Simulation summary

[PBEsol] ScNbNi2 (Pm), uniaxial ε_[100] = +2.4%, ε⊥ = 0: N(E) within ~0.2 eV of EF = 0.807 states/eV per atom, Fermi-surface average of vF = 1.940 10⁵ m/s, strain energy = 3.833 meV atom⁻¹, tension-positive uniaxial stress = 3.555 GPa
[PBEsol] VGeSi (I4mm): N(E) within ~0.2 eV of EF = 0.416 states/eV per atom